cubic strontium titanium oxide (Pm-3m) (external pressure of 6 GPa) was studied in PBEsol (remark: doubtful), where its harmonic average of the effective mass of holes over crystal directions equals 1.089 mₑ. Within r²SCAN, ZrSnO4 (Pnc2) (on the lattice of TiSnO4) is found to have a harmonic average of the effective mass of holes over crystal directions of 2.134 mₑ. Within r²SCAN, Zr2PtNiGe2 (P-4m2) is found to have a harmonic average of the effective mass of holes over crystal directions of 0.456 mₑ. LiBiO3 (R-3) was studied in PBE (remark: doubtful), where its harmonic average of the effective mass of holes over crystal directions equals 3.980 mₑ. Within PBE+rVV10L, ordered Zr<sub>0.75</sub>Hf<sub>0.25</sub>O<sub>2</sub> (P4/mmm) (external pressure of 6 GPa) (remark: doubtful) is found to have a harmonic average of the effective mass of holes over crystal directions of 0.710 mₑ. ScLuO<sub>2</sub>Br<sub>2</sub> (P4mm) was studied in TASK (remark: doubtful), where its harmonic average of the effective mass of holes over crystal directions equals 1.009 mₑ. Within mBJ, SnZnSeTe (P3m1) is found to have a harmonic average of the effective mass of holes over crystal directions of 0.429 mₑ. rock-salt RbH (Fm-3m) was studied in AM05, where its harmonic average of the effective mass of holes over crystal directions equals 0.838 mₑ.